MN15 predicts that Sc₃YGaN₅ (space group Imm2, #44) has a computed energy gap of 2.89 eV.
DFT-HSE06 gives lithium orthoniobate (space group P2/c, #13) a computed energy gap of 5.58 eV.
AM05 predicts that CsCuF6 (space group R-3) (+1% biaxial strain in the (10-10) plane) has a computed energy gap of 0.66 eV.
DFT-HSE06 gives NaSnBr3 (space group P1) a computed energy gap of 2.88 eV.
DFT-PBEsol gives Ni9AuSn2 (space group P-3m1) a computed energy gap of 0.00 eV.
DFT-r2SCAN gives CeScNi₂Bi₂ (space group P4̄m2, #115) (keeping the LaCeNi₂Bi₂ lattice) (remark: doubtful: so small a gap may close between the k-points) a computed energy gap of 0.05 eV.
HSE12+SOC gives Zn₂SbTi₃O₈ (space group R3̄m, #166) ((101̄0) in-plane biaxial strain of -1%) a computed energy gap of 0.00 eV.
DFT-HSE06 predicts that PbNiBiF (space group P4/nmm) (-0.75% uniaxial strain along [001]) has a computed energy gap of 0.00 eV.